DFT results

Compound & Symmetry & Theory & Volume [Å³ per atom] \\
\hline
La2Y3Ge4 & P21/c & r2SCAN+rVV10 & 25.6 \\
AlSiCN & No. 31 & r²SCAN & 10.4 \\